PBEsol, harmonic predicts that Li2MoO4 in C2 has a PBEsol frequency of the lowest zone-center optical mode (imaginary given as negative) of 52 cm-1, a highest zone-centre vibrational frequency in PBEsol neglecting LO–TO splitting of 961 cm-1, a minimum phonon wavenumber over wave vectors that double the unit cell (DFT-PBEsol, negative when imaginary) of 33 cm-1, a most negative phonon frequency (PBEsol, 0 if no imaginary modes) of 0 cm-1, a PBEsol highest phonon frequency ω_max of 1007 cm-1 and a mean vibrational frequency calculated with the PBEsol functional of 394 cm-1.
r²SCAN+rVV10 predicts that BaZrSe3 (barium zirconium selenide) in R-3, rhombohedral has a ρ of 5.13 g/cm^3, an energy above the lowest-energy combination of other phases of 96 meV atom⁻¹ and a crystal binding energy relative to isolated atoms of 5.13 eV/atom.
r2SCAN predicts that Mn3Fe2Se6 in P-3m1, trigonal has a net magnetization of 0.00 μB per atom.
r²SCAN+rVV10 predicts that half-Heusler LiMgSb in F-43m has a ρ of 3.55 g/cm^3, an energy above the lowest-energy combination of other phases of 213 meV atom⁻¹ and a crystal binding energy relative to isolated atoms of 2.55 eV/atom.
r²SCANh gives CaY2S4 in Pnma, orthorhombic a theoretical smallest direct band-gap energy E_g,dir of 2.51 eV, a ρ of 3.46 g/cm^3 and an energy above the lowest-energy combination of other phases of 0 meV atom⁻¹. As measured, CaY2S4 (Pnma) has a density of 3.48 g/cm³ (Yb3S4 type, low-temperature modification, X-ray).
r²SCAN+rVV10 predicts that Ba2AsO in I4/m has a ρ of 5.48 g/cm^3, an energy above the lowest-energy combination of other phases of 8 meV atom⁻¹ and a crystal binding energy relative to isolated atoms of 4.67 eV/atom.
r2SCAN predicts that CsRbBr2 in R-3m, rhombohedral has a net magnetization of 0.00 μB per atom.
r²SCAN+rVV10 gives Cs2Pa(O2)F5 in P1, triclinic an enthalpy of formation of -3.24 eV/atom.
r2SCAN predicts that ScPtGa4 in Cmcm, orthorhombic (no spin) has a shear modulus G of 39 GPa and an elastic modulus of 103 GPa.
r2SCAN gives NaNb3O8 (sodium triniobate) in C2/c, monoclinic a ρ of 4.86 g/cm^3, an energy above the lowest-energy combination of other phases of -14 meV atom⁻¹ and a crystal binding energy relative to isolated atoms of 6.44 eV/atom.
r2SCAN predicts that Li4CaP2 in R-3m, rhombohedral has a net magnetization of 0.00 μB per atom.
r2SCAN gives KRuWO6 in Pmmm, orthorhombic an enthalpy of formation of -1.78 eV/atom.
HSEsol predicts that RbLuHfO4 in Pnma has a theoretical band gap E_g of 5.47 eV.
r2SCAN gives KVBr3 in Pnma a maximum on-site magnetic moment of 2.51 μ_B, a μ_0M_s of 0.00 T and a magnetic energy difference ΔE = E_other − E_FM (lowest-energy other order) of -91 meV per magnetic atom.
r2SCAN predicts that BaInHO2 in P4/mmm, tetragonal has a volume per atom of 14.5 Å3/atom.
r2SCAN predicts that LaNiSn in Pnma has a ρ of 7.81 g/cm^3, an energy above the lowest-energy combination of other phases of 3 meV atom⁻¹, a crystal binding energy relative to isolated atoms of 4.60 eV/atom and a D(E_F) of 0.69 per eV per atom.